GW (G0W0@r2SCAN) predicts that K5NaP2 [P-6m2] has a computed energy gap of 1.01 eV.
HSE06 gives KNa2AuO2 (potassium sodium gold oxide) [#58] a computed energy gap of 3.66 eV.